Computed values

## Ta2W3Si10 (40-3) (space group C2/m, monoclinic)
r2SCAN meta-GGA results
work function: 4.14 eV

## Mg2In4Se3S5 (space group P3m1, trigonal)
HSE06 hybrid DFT results
calculated E_g^dir: 1.12 eV

## IrAlSi (101) (space group Aea2, orthorhombic)
r2SCAN meta-GGA results
remark: may be polar
surface energy γ: 1.71 J m⁻²

## NbBi2 (space group I4/mcm, tetragonal)
r2SCAN+rVV10 results
shear modulus: 47 GPa
Young's modulus E: 122 GPa

## Ag2MgGeS4 (001) (space group I-42m, tetragonal)
r2SCAN meta-GGA results
ionization potential: 5.35 eV

## Ir3OsP3Te3Se2 (space group R3, rhombohedral)
HSE06 hybrid DFT results
calculated E_g^dir: 1.26 eV

## RbCoMnO4 (space group P21/m)
r2SCAN+U results
mass density: 4.73 g cm⁻³
decomposition energy (negative if stable): -62 meV atom⁻¹

## K3HTe (space group Pm-3m, cubic)
HSE06 hybrid DFT results
calculated E_g^dir: 4.00 eV

## Na2PbNiO4 (space group C2/c, monoclinic)
r2SCAN+U results
calculated E_g^dir: 1.40 eV

## Ti7O8N3 (space group C2/m, monoclinic)
r2SCAN meta-GGA results
volume: 10.7 Å³/atom

## CrB-type tantalum monoboride
r2SCAN with the coupling to phonons results
r2SCAN Sommerfeld coefficient: 1.18 mJ/(mol K²)

## InGaS2 (011) (space group Pmn2_1, orthorhombic)
r2SCAN+rVV10 results
surface energy γ: 0.64 J m⁻²

## YMg2Zr5CN7 (space group I4mm)
r2SCAN meta-GGA results
volume: 12.2 Å³/atom

## Nb9Bi (space group P4/nmm, tetragonal)
r2SCAN meta-GGA results
formation energy from the elements: 0.00 eV atom⁻¹

## Hf4TeS (space group P-3m1, trigonal), no spin
r2SCAN meta-GGA results
mass density: 11.38 g cm⁻³
E_coh per atom: 5.96 eV atom⁻¹
density of states at the Fermi energy: 0.332 per eV per atom

## ScGeSbTe4 (space group Pnma)
r2SCAN meta-GGA results
volume: 33.3 Å³/atom

## GaSiAs (space group P212121)
r2SCANh results
volume: 19.8 Å³/atom

## Tl2Hg2ZnS4 (space group Pbcn, orthorhombic)
r2SCAN+rVV10 results
formation energy from the elements: -0.42 eV atom⁻¹

## Ba6Cu3Sn3SbTe16 (space group R3c, rhombohedral), temperature: 300
r2SCAN meta-GGA results
c-axis lattice thermal conductivity at 300 K from the Boltzmann transport equation with r2SCAN: 0.49 W m⁻¹ K⁻¹

## KGeSb (space group R-3m, rhombohedral)
perturbation theory (r2SCAN) results
ε_∞ (AMSET input): 10.0

## Lu2Si2O7 (space group C2/m), temperature: 300, mass of: Lu, mass: 26.0
Boltzmann equation in the hybrid HSE06, with Lu's mass set to 26 results
HSE06 Boltzmann-transport mean phonon thermal conductivity at 300 K with mass substitution on one element: 13.14 W m⁻¹ K⁻¹
largest eigenvalue of the κ_l tensor at 300 K (Peierls–Boltzmann equation, HSE06, mass of one species rescaled): 14.52 W m⁻¹ K⁻¹
HSE06 Boltzmann-transport lattice thermal conductivity κ_l along the poorest-conducting direction at 300 K after mass substitution on one element: 11.35 W m⁻¹ K⁻¹
κ_ph along the most conductive direction divided by κ_ph along the least conductive at 300 K (Peierls–Boltzmann equation, HSE06, one element's mass artificially changed): 1.28
directionally averaged lattice thermal conductivity of the isotopically pure crystal at 300 K from the Boltzmann transport equation using HSE06, with an altered atomic mass for one element: 13.17 W m⁻¹ K⁻¹
mean frequency-normalised phonon broadening at 300 K from HSE06 Boltzmann transport with one element's atomic mass artificially changed: 1.43 %

## Li4NbO4 (space group P2/c, monoclinic)
r2SCAN meta-GGA results
remark: the magnetic order is undecided
highest magnetic moment on any atom: 0.08 Bohr magnetons
magnetisation μ_0M: 0.02 T
magnitude of the spin polarisation P at the Fermi energy: 55 %
FM stabilisation energy against the most favourable competing order: 1 meV per magnetic atom

## MoO2F (space group P4/mmm, tetragonal)
r2SCAN+rVV10 results
magnetic moment: 0.00 μ_B/atom

## ErInO3 (space group R3c, rhombohedral)
HSE06 hybrid DFT results
remark: 4f levels left out
calculated energy gap: 4.16 eV